Simulation summary

## CdBeSSe (No. 31)
DFT (LDA) results
directionally averaged hole effective mass (harmonic mean): 0.424 m_e

## PtB (No. 63)
TM results
electronic density of states near the Fermi level (within about 0.2 eV): 0.317 states/eV per atom
⟨vF⟩: 5.965 10⁵ m/s